B2CoIrSr (I-4m2) by r²SCAN → mean Bader basin volume (Sr) 18.4 Å³, mean Bader basin volume (Co) 12.4 Å³, mean Bader basin volume (Ir) 20.2 Å³, mean Bader basin volume (B) 12.2 Å³
MgIn2S4 (R-3m) by r2SCAN+rVV10 → mean Bader basin volume (Mg) 5.8 Å³, mean Bader basin volume (In) 18.7 Å³, mean Bader basin volume (S) 30.6 Å³
CaCl6Fe2 (C2/m) by r2SCAN+U+rVV10 → mean Bader basin volume (Ca) 12.8 Å³, mean Bader basin volume (Fe) 11.0 Å³, mean Bader basin volume (Cl) 29.5 Å³
Ga3Nb2Pd (P63/mmc) by r²SCAN → mean Bader basin volume (Nb) 16.3 Å³, mean Bader basin volume (Pd) 17.8 Å³, mean Bader basin volume (Ga) 14.0 Å³
Cu5Rh2 (C2/c) by r²SCAN → mean Bader basin volume (Rh) 15.2 Å³, mean Bader basin volume (Cu) 11.1 Å³
IrSe2Zr6 (P-62m) by r²SCAN → mean Bader basin volume (Zr) 17.3 Å³, mean Bader basin volume (Ir) 27.2 Å³, mean Bader basin volume (Se) 24.6 Å³
Al3Cu2NiSc2Ti (Amm2) by r²SCAN → mean Bader basin volume (Sc) 11.1 Å³, mean Bader basin volume (Ti) 11.5 Å³, mean Bader basin volume (Ni) 25.2 Å³, mean Bader basin volume (Cu) 22.8 Å³, mean Bader basin volume (Al) 11.9 Å³
Nb7Zr (R-3m) by r²SCAN → mean Bader basin volume (Zr) 16.3 Å³, mean Bader basin volume (Nb) 18.9 Å³
Li2Mg2S6U (C2/m) by r²SCAN → mean Bader basin volume (Li) 3.8 Å³, mean Bader basin volume (Mg) 5.7 Å³, mean Bader basin volume (U) 16.9 Å³, mean Bader basin volume (S) 30.4 Å³
LiNPaS (R-3m) by r²SCAN → mean Bader basin volume (Li) 3.4 Å³, mean Bader basin volume (Pa) 18.8 Å³, mean Bader basin volume (N) 13.1 Å³, mean Bader basin volume (S) 31.2 Å³
Sc4NiGa (P21/m) by r²SCAN → mean Bader basin volume (Sc) 13.4 Å³, mean Bader basin volume (Ni) 30.1 Å³, mean Bader basin volume (Ga) 34.0 Å³
C12H14Cl2O4 (C2/c) by r2SCAN+rVV10 → mean Bader basin volume (C) 8.3 Å³, mean Bader basin volume (H) 6.9 Å³, mean Bader basin volume (O) 15.3 Å³, mean Bader basin volume (Cl) 30.8 Å³